fluorine–gallium neutral-atom pair in isolation, sign convention: + for a positive Ga end, state: lowest found; scalar-relativistic r2SCAN; dipole moment at R = 0.15 Å: -4.58 D; dipole moment at R = 0.2 Å: -4.04 D; dipole moment at R = 0.25 Å: -3.33 D; dipole moment at R = 0.3 Å: 0.50 D; dipole moment at R = 0.35 Å: 1.74 D; dipole moment at R = 0.4 Å: 2.41 D
gaseous Hf(OC6H5)(CH3)2Cp; ωB97X-D3(BJ); dipole moment: 1.81 D
rubidium–palladium neutral-atom pair in isolation, sign convention: + for a positive Pd end, state: lowest found; scalar-relativistic r2SCAN; dipole moment at R = 1.3 Å: -3.32 D; dipole moment at R = 1.4 Å: -3.84 D; dipole moment at R = 1.5 Å: -4.35 D; dipole moment at R = 1.6 Å: -4.80 D; dipole moment at R = 1.8 Å: -5.47 D; dipole moment at R = 2 Å: -5.88 D
gaseous Zr(MeCp)H3; PBE0-D3(BJ); dipole moment: 1.87 D; highest occupied molecular orbital eigenvalue, ε_HOMO: -7.47 eV; calculated HOMO-LUMO separation: 5.92 eV; E_ZPE: 340.4 kJ/mol; entropy at 298 K and standard pressure: 374 J/(mol K); strongest IR band position (harmonic): 1606 cm^-1
iron–tantalum neutral-atom pair in isolation, sign convention: + for a positive Ta end, state: lowest found; scalar-relativistic r2SCAN; dipole moment at R = 0.7 Å: 2.62 D; dipole moment at R = 0.8 Å: 0.63 D; dipole moment at R = 0.9 Å: 0.69 D; dipole moment at R = 1 Å: 0.70 D; dipole moment at R = 1.1 Å: 0.68 D; dipole moment at R = 1.2 Å: 0.65 D
gaseous Sc(hmds)3, hmds: bis(trimethylsilyl)amido; PBE0-D3(BJ); dipole moment: 2.53 D; highest occupied molecular orbital eigenvalue, ε_HOMO: -6.55 eV; calculated HOMO-LUMO separation: 5.71 eV; E_ZPE: 1803.7 kJ/mol; entropy at 298 K and standard pressure: 1121 J/(mol K); strongest IR band position (harmonic): 990 cm^-1
gaseous WO2HBr; PBE0-D3(BJ); dipole moment: 2.37 D; highest occupied molecular orbital eigenvalue, ε_HOMO: -9.49 eV; calculated HOMO-LUMO separation: 6.04 eV; E_ZPE: 38.5 kJ/mol; entropy at 298 K and standard pressure: 333 J/(mol K); strongest IR band position (harmonic): 1029 cm^-1
gaseous TaF2Cl3; PBE0-D3(BJ); dipole moment: 0.00 D; highest occupied molecular orbital eigenvalue, ε_HOMO: -10.12 eV; calculated HOMO-LUMO separation: 7.20 eV; E_ZPE: 21.8 kJ/mol; entropy at 298 K and standard pressure: 381 J/(mol K); strongest IR band position (harmonic): 654 cm^-1